[r2SCAN] tetragonal VAg₆In in No. 123 (remark: not the ground state): C13 = 91.60 GPa, C33 = 105.1 GPa, C44 = 51.35 GPa, largest local magnetic moment (spin contribution) = 2.894 Bohr magnetons, ν_VRH = 0.377, longitudinal wave velocity of the polycrystalline aggregate = 3.717 km s⁻¹
[r2SCAN] Mn2PtPdNi2 in P4/mmm: C13 = 150.3 GPa, C33 = 200.8 GPa, C44 = 103.0 GPa, largest local magnetic moment (spin contribution) = 3.962 Bohr magnetons, ν_VRH = 0.317, longitudinal wave velocity of the polycrystalline aggregate = 4.923 km s⁻¹